First-principles data

Compound	Symmetry	Method	Remark	Result
Pt7Cu3	C2, monoclinic	EAM (force field)	without LO-TO splitting	ω_max(Γ) 214 cm^-1
SnSi3C4	P-43m, cubic	PET-OMat-S (machine-learned potential)	-	lowest Γ-point phonon frequency excluding acoustic modes (imaginary reported as negative) 224.4 cm^-1